First-principles data

* Cu(111) on Ca-ended CaTiO3(010) (orthorhombic perovskite structure): r²SCAN+rVV10 equilibrium interface separation deq 2.34 Å
* Sb(0001) on CaTiO3(100) (orthorhombic perovskite structure): r²SCAN+rVV10 equilibrium interface separation deq 2.68 Å
* cobalt (0001)/magnesium oxide (110) interface: r²SCAN+rVV10 equilibrium interface separation deq 2.16 Å
* thallium (0001)/lanthanum oxyorthosilicate (100) interface: r²SCAN+rVV10 equilibrium interface separation deq 2.76 Å
* copper (111)/barium oxide (110) interface: r²SCAN+rVV10 equilibrium interface separation deq 2.59 Å
* titanium nitride (001)/4H-type silicon carbide (11−20) interface: r²SCAN+rVV10 equilibrium interface separation deq 2.07 Å
* iron (110)/bixbyite-type indium oxide (110) interface: r²SCAN+rVV10 equilibrium interface separation deq 1.28 Å
* indium (101)/lithium metasilicate (100) interface: r²SCAN+rVV10 equilibrium interface separation deq 2.63 Å
* tin (100)/yttrium orthoaluminate (100) interface: r²SCAN+rVV10 equilibrium interface separation deq 2.27 Å
* CuPd(110) on MoO3(100) (molybdite structure): r²SCAN+rVV10 equilibrium interface separation deq 1.83 Å
* tantalum (110)/strontium fluoride (111) interface: r²SCAN+rVV10 equilibrium interface separation deq 2.30 Å
* Pt3Sn (111)/tetragonal zirconia-type hafnium oxide (001) interface: r²SCAN+rVV10 equilibrium interface separation deq 2.09 Å
* Ag(111) on Al2O3(0001) (corundum structure): r²SCAN+rVV10 equilibrium interface separation deq 2.30 Å
* nickel (111)/rhodium silicide (001) interface: r²SCAN+rVV10 equilibrium interface separation deq 1.90 Å
* chromium (110)/La-terminated lanthanum oxyorthosilicate (010) interface: r²SCAN+rVV10 equilibrium interface separation deq 1.38 Å
* Au(111) on TiSi-ended Ti5Si3(0001) (Mn5Si3 structure): r²SCAN+rVV10 equilibrium interface separation deq 2.13 Å
* palladium (111)/nickel monosilicide (111) interface: r²SCAN+rVV10 equilibrium interface separation deq 1.66 Å
* bismuth (0001)/beryllium aluminate (100) interface: r²SCAN+rVV10 equilibrium interface separation deq 2.39 Å
* Re(0001) on HfO2(001) (baddeleyite structure): r²SCAN+rVV10 equilibrium interface separation deq 1.46 Å
* Ni(001) on C(110) (diamond structure): r²SCAN+rVV10 equilibrium interface separation deq 1.66 Å
* nickel (111)/calcium fluoride (110) interface: r²SCAN+rVV10 equilibrium interface separation deq 2.28 Å
* Tl(0001) on HfO2(210) (polar orthorhombic hafnia structure): r²SCAN+rVV10 equilibrium interface separation deq 2.25 Å
* cobalt (0001)/TaN-terminated ditantalum nitride (−12−11) interface: r²SCAN+rVV10 equilibrium interface separation deq 2.01 Å
* platinum (111)/molybdenum mononitride (10−11) interface: r²SCAN+rVV10 equilibrium interface separation deq 1.91 Å
* ruthenium aluminide (110)/YLF (112) interface: r²SCAN+rVV10 equilibrium interface separation deq 2.05 Å
* palladium (111)/calcium oxide (001) interface: r²SCAN+rVV10 equilibrium interface separation deq 2.54 Å
* silver (001)/barium oxide (001) interface: r²SCAN+rVV10 equilibrium interface separation deq 2.82 Å
* nickel (111)/lanthanum oxyorthosilicate (100) interface: r²SCAN+rVV10 equilibrium interface separation deq 2.08 Å
* tungsten (110)/TiO2-terminated strontium titanate (001) interface: r²SCAN+rVV10 equilibrium interface separation deq 2.11 Å
* lead (111)/calcium carbonate (10−14) interface: r²SCAN+rVV10 equilibrium interface separation deq 2.89 Å
* Rh(111) on Ta-ended TaN(10−11) (tungsten carbide structure): r²SCAN+rVV10 equilibrium interface separation deq 2.19 Å
* Pd(111) on YTaO4(010) (M′-fergusonite structure): r²SCAN+rVV10 equilibrium interface separation deq 2.19 Å